adsorbed atomic W on the Si-terminated surface of (101)-oriented C11b WSi2, ideal cut, lowest-energy termination; DFT (r2SCAN) (remark: not checked against measurements; uses lower magnetic states in which it wasn't relaxed; this ideal face wouldn't be stable in equilibrium; may not be converged with the cell's size); effective formation energy at 300 °C relative to the stoichiometric bulk crystal: 2.32 eV